At the r2SCAN level, AuCu3-type Pd3Sc shows a largest phonon frequency in the Brillouin zone of 216 cm-1, an average phonon frequency of 145 cm-1, a ΘD from the first moment of the phonon DOS of 278 K, a width of the largest phonon bandgap of 0 cm-1, a zero-point energy (ZPE) of 27.0 meV atom⁻¹ and a constant-volume specific heat capacity at 298 K of 0.262 J/g·K. At the r2SCAN level, ZnS [P6_3mc] (remark: signs depend on the cell's orientation) shows an electrooptic constant r33 of -2.08 pm/V, an electrooptic constant r13 of 1.02 pm/V and an electrooptic constant r51 of 1.02 pm/V.